Computed values

GGA-PBEsol gives zirconium nickel silicide (Zr3Ni4Si2) (P-62m, No. 189) an elastic stiffness coefficient c33 of 218.9 GPa, an elastic stiffness coefficient c44 of 110.1 GPa, a Poisson's ratio (Voigt–Reuss–Hill average) of 0.321, a longitudinal sound velocity v_l (polycrystalline) of 6.106 km/s, a transverse acoustic velocity v_T in polycrystalline form of 3.133 km/s and a Debye temperature from elastic constants of 428.8 K.